DFT results

1. gaseous InCl2(dmp)⁻, doublet, anion of: dichloro(3-dimethylaminopropyl)indium: ωB97X-D3(BJ) C–In–N angle 74 °, Cl–In–Cl angle 103 °, minimum bond angle θ(Cl–In–N) 83 °, widest Cl–In–N angle 173 °